B2 ZrRu (Pm-3m)
functional: DFT (LDA)
density of states within about 0.2 eV of the Fermi level: 0.311 states/eV per atom
mean Fermi velocity: 6.473 10⁵ m/s
shear modulus (Hill average): 89.44 GPa
Young's modulus (Hill average): 235.6 GPa
elastic constant C11: 377.9 GPa
elastic constant C12: 133.4 GPa

B1 lanthanum monosulphide
functional: DFT-PBE
density of states within about 0.2 eV of the Fermi level: 0.585 states/eV per atom
mean Fermi velocity: 6.902 10⁵ m/s
shear modulus (Hill average): 40.56 GPa
Young's modulus (Hill average): 104.4 GPa
elastic constant C11: 196.0 GPa
elastic constant C12: 24.58 GPa

TiNbC2 (#123)
functional: DFT-PBEsol
density of states within about 0.2 eV of the Fermi level: 0.319 states/eV per atom
mean Fermi velocity: 6.418 10⁵ m/s
Drude plasma energy (mean over directions): 5.944 eV
Drude plasma energy (in the basal plane): 5.887 eV
Drude plasma energy (along c): 6.058 eV
resistivity times mean free path, ρλ (mean over directions): 9.505 10⁻¹⁶ Ω m²

TiTaGe2 (#99)
functional: DFT-PBE
density of states within about 0.2 eV of the Fermi level: 0.608 states/eV per atom
mean Fermi velocity: 5.059 10⁵ m/s

YGa2 (P6/mmm), -2.25% biaxial strain in the (11-20) plane, other dimensions held
functional: DFT (LDA)
remark: doubtful: the average over energy may be far from the value at the Fermi level itself, and can even change the other way
density of states within about 0.2 eV of the Fermi level: 0.409 states/eV per atom

delta-titanium mononitride, uniaxial strain ∥ [111]: +1.6%
functional: DFT-r2SCAN
density of states within about 0.2 eV of the Fermi level: 0.412 states/eV per atom
mean Fermi velocity: 7.203 10⁵ m/s
Drude plasma energy (mean over directions): 7.786 eV
Drude plasma energy (in the basal plane): 7.860 eV
Drude plasma energy (along c): 7.636 eV
resistivity times mean free path, ρλ (mean over directions): 6.038 10⁻¹⁶ Ω m²
lab value: unstrained TiN (Fm-3m): plasma energy 7 eV

WVN2 (#187)
functional: DFT-PBE
density of states within about 0.2 eV of the Fermi level: 0.477 states/eV per atom
mean Fermi velocity: 4.453 10⁵ m/s

L12 ScPd3 (#221)
functional: DFT (LDA)
density of states within about 0.2 eV of the Fermi level: 0.661 states/eV per atom
mean Fermi velocity: 3.711 10⁵ m/s